formula	space group	case	method	remark	result
silver(III) oxide	Fdd2	uniaxially strained by +2.4% along [001], zero transverse strain	DFT-PBE	-	directionally averaged hole effective mass (harmonic mean) 3.534 mₑ; strain-induced change in total energy 0.982 meV per atom; longitudinal stress in uniaxial tension (+) or compression (−) 1.354 GPa
GaAl<sub>2</sub>B<sub>3</sub>N<sub>6</sub>	Cm	-	vdW-DF-C09	doubtful	directionally averaged hole effective mass (harmonic mean) 0.789 mₑ